[GGA-PBEsol] HfSi3Ge3C7 [Cm] (remark: doubtful): electron effective mass = 0.43 m0
[GGA-PBEsol] hexagonal ZnRbP [P-6m2, #187]: electron effective mass = 0.14 m0
[HISS] orthorhombic Ga2Te5 [Cmc2_1, #36], ultrathin sheet, 2-layer stack (remark: doubtful): electron effective mass = 0.24 m0
[r2SCAN+D3(BJ)] monoclinic Mo3S3SeTe2 [Cm, #8], ultrathin sheet, 2-layer stack (remark: doubtful): electron effective mass = 0.52 m0
[DFT-LDA] monoclinic WHfBaN4 [P2_1/m, #11]: electron effective mass = 1.65 m0
[r2SCAN+rVV10] NiSiSe [Pca21] (remark: doubtful: the gap is so narrow that the bands may be inverted): electron effective mass = 0.72 m0
[r²SCAN] orthorhombic PbLa2O5 [Pbam, #55]: electron effective mass = 0.33 m0
[HSE] monoclinic HgCd2Mg2S5 [Cm, #8]: electron effective mass = 0.21 m0
[r²SCAN] WO2Cl2 [Cc], sheet, 3 layers: electron effective mass = 0.52 m0
[HSE12] trigonal Zn2KCsAs2 [P-3m1, #164]: electron effective mass = 0.12 m0
[HLE16] Ir2As2TeSe [P21]: electron effective mass = 0.33 m0
[vdW-DF-cx] rhombohedral SnCu2Cl6 [R-3, #148]: electron effective mass = 0.32 m0
[r2SCAN+D4] rhombohedral CaPS3 [R-3, #148], ultrathin sheet, 3-layer stack: electron effective mass = 0.63 m0
[GGA-PBEsol] orthorhombic Sn2Cd2RbCs3Te8 [P222, #16]: electron effective mass = 0.34 m0
[HSE06+D3] trigonal Mn2MgO8 [P-3m1, #164], ultrathin sheet, 2-layer stack (remark: doubtful): electron effective mass = 5.90 m0
[MS2] monoclinic SnGeSSe [P2_1/m, #11] (remark: doubtful): electron effective mass = 0.34 m0
[r²SCAN] monoclinic Zn2Cd4Se3STe2 [Cm, #8]: electron effective mass = 0.09 m0
[mBEEF] Na2AgCl3 [Immm]: electron effective mass = 0.44 m0
[DFT-LDA] IrAlF6 [R-3]: electron effective mass = 2.75 m0
[HISS] monoclinic CuScCaSe3 [P2_1/m, #11] (remark: doubtful): electron effective mass = 0.47 m0
[MS0] In2GaAl2Sb5 [I-4m2]: electron effective mass = 0.05 m0
[r²SCAN] triclinic Ga2InB2N5 [P1, #1]: electron effective mass = 0.31 m0
[GGA-PBEsol] orthorhombic CdMg3RbP3 [Pmm2, #25]: electron effective mass = 0.37 m0
[r2SCAN+rVV10] triclinic PtTeCl2 [P-1, #2]: electron effective mass = 0.57 m0
[HSE] monoclinic SnSe [P2_1/m, #11], ultrathin sheet, 1L (remark: doubtful: the cells may differ in a second way, such as a distortion that only some of them made, so their differences needn't come from the stated change): electron effective mass = 0.12 m0
[DFT-LDA] monoclinic InSbS4 [P2/m, #10] (remark: doubtful: the gap is so narrow that the bands may be inverted): electron effective mass = 0.47 m0
[r2SCAN+D3(BJ)] orthorhombic OsMgO4 [Cmmm, #65]: electron effective mass = 4.01 m0
[r²SCAN] tetragonal CuAg2PS4 [I-4, #82]: electron effective mass = 0.23 m0
[r²SCAN] Li2Ba2ThS5 [C2/m]: electron effective mass = 0.60 m0
[r²SCAN] CdHfN2 [P3m1]: electron effective mass = 0.23 m0
[r²SCAN] orthorhombic SrPb2BaO4 [Cmmm, #65] (remark: doubtful): electron effective mass = 0.18 m0
[PBEsol+D3(BJ)] 3R-Lu2CCl2, ultrathin sheet, 2-layer stack: electron effective mass = 0.28 m0